Computed values

Task: estimate the r2SCAN meta-GGA result for D022 vanadium trialuminide (101) (I4/mmm, #139) (outermost layer Al, subsurface Al and V and, on the other side, outermost layer Al, subsurface V).
Answer: mean surface energy γ 2.28 J/m2 and half the trace of the mean surface stress tensor (tensile positive) 1.8 N/m

Task: estimate the r2SCAN meta-GGA result for NiCrB3 (010) (Cmcm, #63) (outermost layer Ni, subsurface B).
Answer: μ_loc (topmost Cr atoms) 1.68 μB

Q: What does r2SCAN meta-GGA give for calcium metavanadate (111) (C2/m, #12) (outermost layer O, subsurface O and O)?
A: The occupied surface-state energy referenced to the valence band top is 0.19 eV and the directionally averaged tensile surface stress is 0.7 N/m.

Task: estimate the r2SCAN meta-GGA result for Ba and Sr on each other's sites in BaSrTi2O6 (P4/mmm) (charge: 0).
Answer: formation energy of a pair of neighbouring anti-site defects 0.14 eV

Q: What does HSE06 hybrid DFT give for a defect pair of H at an interstitial site and Ga-site Si in zinc-blende gallium monoarsenide (F-43m, #216)?
A: The μ_spin(q = +2) is 0 μB and the μ_spin(q = 0) is 0 μB.

Q: What does r2SCAN meta-GGA give for AuNi4Tb (100) (F-43m, #216) (outermost layer a half layer of Au, subsurface 2 Ni)?
A: The surface formation energy is 1.94 J/m2.

Task: estimate the r2SCAN meta-GGA result for a configurationally random alloy of InTaxNb1−xO4 (x = 0.75) (P2/c, #13).
Answer: E_form -2.60 eV atom⁻¹

Task: estimate the HSE06 hybrid DFT result for Ge on In's site next to interstitial H in bixbyite In2O3 (Ia-3) (remark: shallow levels aren't counted).
Answer: charge state with the lowest formation energy at every EF in the gap 2 e

Task: estimate the r2SCAN meta-GGA result for Nb2HfC2 (001) (Immm, #71) (outermost layer C, subsurface Nb).
Answer: work function Φ 3.77 eV

Task: estimate the HSE06 hybrid DFT result for the (001) surface of Bi2Fe2Ga2O9 (Pbam) (ending in half a plane of Bi2O2 over 2 O, from the bulk band edges).
Answer: ionisation energy 5.54 eV

Q: What does r2SCAN meta-GGA give for Nb2La5O12 (100) (C2/m, #12) (outermost layer 2 La, subsurface 4 O, from the bulk band edges) (remark: The ionisation energy lies outside the usual range, so it may be wrong)?
A: The ionisation energy is 1.63 eV.

Q: What does r2SCAN meta-GGA give for a neutral P vacancy in Ga7AlP8 (F-43m) (site 16e at 0.88 0.88 0.88, P-rich)?
A: The ΔEf is 4.12 eV.

Task: estimate the HSE06 hybrid DFT result for Si-site Y in zinc-blende carborundum.
Answer: zero-phonon line for electron capture in charge state 0 1.27 eV, E_rel (e⁻ capture at q = 0) 0.56 eV, mean phonon energy of the q → q − 1 electron-capture transition with q = 0 75 meV, lower-bound estimate of the Huang–Rhys parameter S for electron trapping in charge state 0 7.4, classical barrier height Eb for radiationless electron capture at defect charge 0 0.22 eV and PL peak position for radiative electron capture by the 0 charge state 0.71 eV

Q: What does r2SCAN meta-GGA give for Ga7AuCa2 (001) (P4mm, #99) (outermost layer a half layer of Ca, subsurface Ga, 2 Ga, Ga, Ca and Au)?
A: The work function Φ is 3.35 eV.

Q: What does HSE06 hybrid DFT give for AgMo3O14P2 (10-1) (P21/m, #11) (outermost layer Ag (out of AgMo), subsurface 2 O, Mo, O, O, O, O, Mo (out of AgMo) and P, from the bulk band edges)?
A: The EA is 4.53 eV.

Q: What does r²SCAN+rVV10 give for Nb4RbBr11 (001) (Pmma, #51) (outermost layer a half layer of Rb, subsurface Br)?
A: The displacement of surface rubidium atoms away from the middle of the slab is -0.80 Å.

Q: What does r²SCAN with HSE06 band edges give for H at an interstitial site in palladium diphosphide (C2/c, #15) (in the growth that favours it most)?
A: The formation energy with the Fermi level at midgap is 1.25 eV.

Q: What does r²SCAN with HSE06 band edges give for a Sc monovacancy in AlScTeO6 (P-31c, #163) (in the growth that favours it most)?
A: The formation energy with the Fermi level at midgap is 4.92 eV.

Task: estimate the r2SCAN meta-GGA result for In2Sc4O (001) (I4/mmm, #139) (outermost layer Sc, subsurface In).
Answer: work function Φ 3.62 eV

Q: What does HSE06 hybrid DFT give for ULi4O5 (110) (I4/m, #87) (outermost layer Li, subsurface O, from the bulk band edges)?
A: The EA is 2.56 eV.

Task: estimate the r²SCAN with HSE06 band edges result for B-site Si in chalcopyrite CuBSe2 (in the growth that favours it most).
Answer: defect formation energy at the valence band maximum (q = +1) 0.56 eV, defect formation energy at the valence band maximum (q = 0) 2.45 eV, defect formation energy at the valence band maximum (q = -1) 3.76 eV, defect formation energy at the valence band maximum (q = -2) 6.62 eV and defect formation energy at the valence band maximum (q = -3) 9.19 eV

Q: What does r2SCAN meta-GGA give for the (100) surface of Pd5InSe (P4/mmm) (ending in Pd3Se over Pd2In and, on the other side, ending in Pd2In over Pd3Se)?
A: The mean surface energy γ is 1.15 J/m2 and the half the trace of the mean surface stress tensor (tensile positive) is 1.0 N/m.

Q: What does HSE06 hybrid DFT give for Cu3Ba2LiO6 (111) (Fmmm, #69) (outermost layer a half layer of Cu, subsurface O, from the bulk band edges)?
A: The ionisation energy is 5.39 eV.

Task: estimate the HSE06 hybrid DFT result for N hopping between interstitial positions in garnet Y3Al5O12 (3+ charge state) (remark: In earlier runs, with structures that HSE06 relaxed itself, its barrier was 1.31 eV, so r2SCAN's may not suit this or the later methods; this method missed its lab check).
Answer: barrier to long-range migration in 3D 1.19 eV